the Bethe-Salpeter equation (on r2SCAN's bands, from G0W0's gap) run on BaZr(AsO4)2 (space group C2/m), gap: G0W0 finished: computed excitation energy of the lowest bright exciton (using the G0W0 quasiparticle gap) = 6.04 eV
the Bethe-Salpeter equation (on r2SCAN's bands, from G0W0's gap) run on SnB4O7 (tin(II) tetraborate) (space group P2_12_12), gap: G0W0 finished: computed excitation energy of the lowest bright exciton (using the G0W0 quasiparticle gap) = 5.79 eV
the Bethe-Salpeter equation (on r2SCAN's bands, from G0W0's gap) run on ZnSb2O4 (space group P42/mbc), gap: G0W0 finished: computed excitation energy of the lowest bright exciton (using the G0W0 quasiparticle gap) = 4.07 eV
the Bethe-Salpeter equation (on r2SCAN's bands, from G0W0's gap) run on SrAl4O7 (strontium dialuminate) (space group C2/c), gap: G0W0 finished: computed excitation energy of the lowest bright exciton (using the G0W0 quasiparticle gap) = 6.29 eV
the Bethe-Salpeter equation (on r2SCAN's bands, from G0W0's gap) run on Ca(OH)F (space group P2_13), gap: G0W0 finished: computed excitation energy of the lowest bright exciton (using the G0W0 quasiparticle gap) = 8.00 eV
the Bethe-Salpeter equation (on r2SCAN's bands, from G0W0's gap) run on K3H5P4O14 (space group C2/c) finished: computed excitation energy of the lowest bright exciton (using the G0W0 quasiparticle gap) = 8.39 eV
the Bethe-Salpeter equation (on r2SCAN's bands, from G0W0's gap) run on KClO3 (potassium chlorate(V)) (space group R3m), gap: G0W0 finished: computed excitation energy of the lowest bright exciton (using the G0W0 quasiparticle gap) = 6.58 eV
the Bethe-Salpeter equation (on r2SCAN's bands, from G0W0's gap) run on KP2N3F2 (space group P321), gap: G0W0 finished: computed excitation energy of the lowest bright exciton (using the G0W0 quasiparticle gap) = 6.70 eV
the Bethe-Salpeter equation (on r2SCAN's bands, from G0W0's gap) run on K3VO4 (space group I-42m), gap: G0W0 finished: computed excitation energy of the lowest bright exciton (using the G0W0 quasiparticle gap) = 4.25 eV
the Bethe-Salpeter equation (on r2SCAN's bands, from G0W0's gap) run on CsH (caesium hydride) (space group Cmcm) finished: computed excitation energy of the lowest bright exciton (using the G0W0 quasiparticle gap) = 4.23 eV
the Bethe-Salpeter equation (on r2SCAN's bands, from G0W0's gap) run on LiBO2 (space group Cmc21), gap: G0W0 finished: computed excitation energy of the lowest bright exciton (using the G0W0 quasiparticle gap) = 9.65 eV
the Bethe-Salpeter equation (on r2SCAN's bands, from G0W0's gap) run on Na2GeS3 (space group P2_1/c) finished: computed excitation energy of the lowest bright exciton (using the G0W0 quasiparticle gap) = 3.78 eV
the Bethe-Salpeter equation (on r2SCAN's bands, from G0W0's gap) run on Ca2ZnWO6 (space group P21/c), gap: G0W0 finished: computed excitation energy of the lowest bright exciton (using the G0W0 quasiparticle gap) = 4.52 eV
the Bethe-Salpeter equation (on r2SCAN's bands, from G0W0's gap) run on RbH (space group Cmcm), gap: G0W0 finished: computed excitation energy of the lowest bright exciton (using the G0W0 quasiparticle gap) = 4.74 eV
the Bethe-Salpeter equation (on r2SCAN's bands, from G0W0's gap) run on K2ZrS3 (potassium zirconium sulfide) (space group Cmc2_1), gap: G0W0 finished: computed excitation energy of the lowest bright exciton (using the G0W0 quasiparticle gap) = 2.81 eV